Simulation summary

Li2AlInTe4 [I-4] | LDA (remark: doubtful: it includes the strain energy of another functional's geometry) | ΔE_mix vs. I-42d LiInTe2 and I-42d LiAlTe2 -0.759 meV per atom